First-principles data

## epsilon-InSe (space group P-6m2), neutral Se-on-In antisite (site 2 of 2), under +2% of biaxial strain in the (0001) plane, 32-atom cell, Se-rich
PBEsol+D3 results
remark: doubtful: it includes the strain energy of another functional's geometry
formation energy: 1.26 eV

## Ta3WMo2 (space group Amm2, #38), neutral vacancy on the tantalum sublattice (next to 2 Mo, 4 Ta and 2 W), 36-atom supercell, elemental reference states
PET-MAD-S 1.6 (machine-learned potential) results
formation energy: 3.43 eV

## GaAl2BN4 (space group Aem2), neutral N interstitial, 32-atom cell, from the pure elements
MS2 results
remark: doubtful: it includes the strain energy of another functional's geometry
formation energy: 3.60 eV

## MgZnGa4O8 (space group F-43m), neutral Zn-on-Ga antisite, 28-atom cell, from the pure elements
vdW-DF-C09 results
remark: doubtful: it includes the strain energy of another functional's geometry
formation energy: 2.82 eV

## IrO2 (space group P42/mnm), neutral O interstitial, 24-atom cell, O-rich
optB88-vdW results
formation energy: 2.94 eV

## ScGa2AlO6 (space group Cm, #8), neutral vacancy on the oxygen sublattice (next to 1 Ga and 2 Sc), 30-atom supercell, elemental reference states
SevenNet-l3i5 (machine-learned potential) results
formation energy: 4.93 eV

## B3P2As (space group I-4m2, #119), neutral vacancy on the boron sublattice (next to 2 As and 2 P), 30-atom supercell, elemental reference states
PBEsol results
formation energy: 3.04 eV

## Ru2Al3 (space group I4/mmm, #139), neutral vacancy on the aluminum sublattice (next to 9 Al and 5 Ru), 25-atom simulation cell, Al-rich chemical potentials
LAK results
remark: doubtful: it includes the strain energy of another functional's geometry
formation energy: 3.12 eV